Simulation summary

| compound | symmetry | case | theory | remark | result |
|---|---|---|---|---|---|
| Co3Pt5 | Cmmm | spins ferromagnetic | PBEsol | - | density of states within about 0.4 eV of the Fermi level 1.220 states/eV per atom; spin polarisation near the Fermi level -45.59 %; largest spin moment on one atom 1.903 μB |
| Zr3CN2 | P6_3/mmc | - | r2SCAN | - | density of states within about 0.4 eV of the Fermi level 0.252 states/eV per atom; energy relative to the P-6m2 order -5.665 meV/atom |
| Au4Y4SiGe3 | Cm | +2.4% equibiaxial strain in (010), other strain components zero | HISS | - | density of states within about 0.4 eV of the Fermi level 0.319 states/eV per atom |
| intermetallic Ti5Pb3 | P6_3/mcm | - | HSE06 | - | density of states within about 0.4 eV of the Fermi level 0.520 states/eV per atom |
| niobium tin gold carbide (Nb8Sn3AuC4) | Imm2 | - | HSE06 | - | density of states within about 0.4 eV of the Fermi level 0.388 states/eV per atom |
| AgFe2GaTe4 | Fmm2 | - | PBEsol | not the ground state | density of states within about 0.4 eV of the Fermi level 0.977 states/eV per atom; spin polarisation near the Fermi level -54.69 %; largest spin moment on one atom 2.934 μB |
| intermetallic Fe5GaIn2 | P4/mmm | under 10 GPa | GAM | - | density of states within about 0.4 eV of the Fermi level 0.842 states/eV per atom; spin polarisation near the Fermi level -63.21 %; largest spin moment on one atom 2.924 μB |
| Au2MgSiS2TeSe | Cc | - | MS2 | - | density of states within about 0.4 eV of the Fermi level 0.280 states/eV per atom |
| hafnium aluminum tantalum carbide (HfAl2Ta6C6) | Immm | - | OFR2 | - | density of states within about 0.4 eV of the Fermi level 0.386 states/eV per atom |
| AuCu3-type Al3Pu | - | - | PBEsol | - | density of states within about 0.4 eV of the Fermi level 1.075 states/eV per atom; largest spin moment on one atom 4.832 μB |
| MoHf4S8Te2 | P3m1 | - | rVV10 | - | density of states within about 0.4 eV of the Fermi level 0.343 states/eV per atom; shear modulus (Hill average) 23.43 GPa; Young's modulus (Hill average) 58.15 GPa; elastic constant C11 115.3 GPa; elastic constant C12 23.03 GPa; elastic constant C13 12.81 GPa |
| Nb2Sn3Ge | Fdd2 | - | HSE06 | - | density of states within about 0.4 eV of the Fermi level 0.401 states/eV per atom |
| titanium cobalt germanide (TiCo6Ge6) | P6/mmm | -1% strain applied along the [11-20] axis | PBEsol | - | density of states within about 0.4 eV of the Fermi level 0.791 states/eV per atom; energy relative to the unstrained cell 1.172 meV/atom; uniaxial stress, positive in tension -2.835 GPa |
| GeSi10C5 | P3m1 | under 8 GPa | GFN1-xTB (tight binding) | - | density of states within about 0.4 eV of the Fermi level 0.263 states/eV per atom |
| ordered Cr2In0.5Ga0.5 | P4/nmm | - | PBEsol | doubtful | density of states within about 0.4 eV of the Fermi level 0.793 states/eV per atom; spin polarisation near the Fermi level 2.28 %; largest spin moment on one atom 0.771 μB |
| Rh4AuMg3 | I41/amd | - | mBEEF | - | density of states within about 0.4 eV of the Fermi level 0.789 states/eV per atom |
| intermetallic Nb5In11 | P4mm | - | PBEsol | - | density of states within about 0.4 eV of the Fermi level 0.546 states/eV per atom |
| HgBeGe2As4 | Fmm2 | - | SOGGA11 | - | density of states within about 0.4 eV of the Fermi level 0.113 states/eV per atom |
| Ga4Cu4Pd4Ti2ZrHf | I-42m | - | PBEsol | - | density of states within about 0.4 eV of the Fermi level 0.428 states/eV per atom |
| intermetallic MgY2Ni9 | R3m | +1.5% equibiaxial strain in (10-10), other strain components zero | PBEsol | - | density of states within about 0.4 eV of the Fermi level 1.050 states/eV per atom; spin polarisation near the Fermi level -17.70 %; largest spin moment on one atom 0.233 μB; energy relative to the unstrained cell 6.283 meV/atom; mean in-plane stress, positive in tension 4.812 GPa |
| intermetallic Ni2AuCuSn4 | P-3m1 | - | r²SCAN+rVV10 | - | density of states within about 0.4 eV of the Fermi level 0.393 states/eV per atom |
| AgAlMo8Nb4Ti2 | C2/m | uniaxial ε_[100] = +1.6%, ε⊥ = 0 | PBEsol | - | density of states within about 0.4 eV of the Fermi level 0.991 states/eV per atom; energy relative to the unstrained cell 3.904 meV/atom; uniaxial stress, positive in tension 4.879 GPa |
| CoRh3Cu4Al8 | Imm2 | +1.5% biaxial strain in the (001) plane | r2SCAN | - | density of states within about 0.4 eV of the Fermi level 0.131 states/eV per atom; mean in-plane stress, positive in tension 5.368 GPa |
| intermetallic PdIr6Sn4 | P3m1 | in the PdNi6Sn4 lattice | PBEsol | - | density of states within about 0.4 eV of the Fermi level 0.552 states/eV per atom |
| Hf2CoIn | P4/mmm | spins ferromagnetic | r2SCAN | - | density of states within about 0.4 eV of the Fermi level 0.709 states/eV per atom; spin polarisation near the Fermi level 9.83 %; largest spin moment on one atom 1.237 μB |
| Lu6Se5 | C2/m | -0.8% biaxial strain in the (001) plane | HSE06 | - | density of states within about 0.4 eV of the Fermi level 0.451 states/eV per atom |
| Ni4Nb2TaHfSi8 | I4mm | AFM stacking of FM (101) layers | PBEsol | - | density of states within about 0.4 eV of the Fermi level 0.583 states/eV per atom; largest spin moment on one atom 0.000 μB; energy relative to the ferromagnetic start 0.14 meV per Ni atom |
| La2YMn4Sn4 | Immm | at 4 GPa | HSE06 | not the ground state | density of states within about 0.4 eV of the Fermi level 0.515 states/eV per atom; spin polarisation near the Fermi level -61.78 %; largest spin moment on one atom 4.348 μB |
| FeCoPt4 | P21/m | - | HSE06 | - | density of states within about 0.4 eV of the Fermi level 0.423 states/eV per atom; spin polarisation near the Fermi level -29.59 %; largest spin moment on one atom 3.675 μB |
| NiScNS | P4/mmm | - | r2SCAN | doubtful: a missing or small moment may come from starting with too little spin, or none | density of states within about 0.4 eV of the Fermi level 0.409 states/eV per atom |
| Zn2Ta3O8 | C2/m | - | HSE06 | - | density of states within about 0.4 eV of the Fermi level 0.219 states/eV per atom |
| tungsten titanium tin selenide (WTiSn2Se8) | C2/m | biaxial ε∥ = -0.5%, (001) plane | r2SCAN | doubtful: the average over energy may be far from the value at the Fermi level itself, and can even change the other way | density of states within about 0.4 eV of the Fermi level 0.455 states/eV per atom |